Q: What does r²SCAN give for Sc2InS4(111) (space group Fd-3m)?
A: The surface energy is 0.47 J/m2.

Task: estimate the r²SCAN result for ScAl31Sb16P16(101) (space group C2).
Answer: surface energy 0.93 J/m2

Q: What does r²SCAN give for TbNi2Sb2(110) (space group P4/nmm) (non-spin-polarized)?
A: The surface energy is 0.94 J/m2.

Q: What does PBEsol give for IrB(20-21) (space group P-6m2)?
A: The surface energy is 2.32 J/m2.

Task: estimate the r²SCAN result for La2ZnO4(110) (space group Cmce).
Answer: surface energy 0.99 J/m2

Q: What does r²SCAN give for the (02-21) surface of TaNi15Si24 (space group P3m1) (no spin)?
A: The surface energy is 1.61 J/m2.

Q: What does r²SCAN give for the (20-3) surface of Tl7S5 (space group C2/m)?
A: The surface energy is 0.11 J/m2.

Task: estimate the r2SCAN+rVV10 result for Tl3TaSe4(310) (space group I-43m).
Answer: surface energy 0.37 J/m2